At the r2SCAN meta-GGA level, the (100) surface of AcBr2I (Cmcm) (9.6 Å film) shows an electron affinity (EA) of 2.74 eV.
At the PET-MAD-S 1.6 (machine-learned potential) level, ordered Y2Te0.5S0.5Se2 (Cm) shows a G_Hill of 28.91 GPa, an aggregate Young's modulus Y (VRH) of 70.30 GPa, a highest Gamma-point phonon wavenumber of the calculated cell of 255.0 cm^-1, a mixing enthalpy with respect to C2/m Y2SSe2 and C2/m Y2TeSe2 of -0.209 meV atom⁻¹, an isotropic Poisson ratio (VRH) of 0.216 and a polycrystalline longitudinal elastic wave velocity vl of 4.110 km/s.
According to DFT (PBEsol), V5RuSi2 (P-4m2) has an electronic DOS in a window of about ±0.4 eV centered on the Fermi energy of 0.601 states/eV per atom.
According to mTASK, Ge2Bi2S5 (P-3m1) has an electron band mass of 0.26 mₑ.
At the HSEsol level, a (010) slab of CuScSrTe3 (P21/m) (4.2-Å-thick slab) shows a calculated VBM–CBM gap of 2.79 eV.
At the MACE-MPA-0 (machine-learned potential) level, ordered Ir2Mg0.5Zn0.5Al (I4/mmm) shows a formation enthalpy of -0.62 eV/atom.
According to r2SCAN meta-GGA, CoCuS2 (P21/m) has a mh* (harmonic average over directions) of 1.022 mₑ, a G_Hill of 36.20 GPa, an aggregate Young's modulus Y (VRH) of 97.82 GPa, an isotropic Poisson ratio (VRH) of 0.351, a polycrystalline longitudinal elastic wave velocity vl of 5.711 km/s and an isotropic aggregate VS of 2.734 km/s.
At the AM05 level, V substituting for Sn in BaB2SnO6 (R-3) (1 in 4) (remark: doubtful: it includes the strain energy of another functional's geometry) shows a substitutional energy of -1.97 eV.
According to DFT-LDA, Cs2NiH4 (I4/mmm) has a bulk modulus of 17 GPa.
According to r2SCAN meta-GGA, Sn2Rh (Fm-3m) has an electronic DOS in a window of about ±0.4 eV centered on the Fermi energy of 0.369 states/eV per atom.
At the SevenNet-l3i5 (machine-learned potential) level, a (110) slab of SnCoIrSc (F-43m) (4.4-Å-thick slab) shows a specific surface energy of 1.15 J/m2.
At the MACE-MPA-0 (machine-learned potential) level, Au3Rh2Y3 (P-62m) shows an average volume per atom of 21.2 Å³ per atom.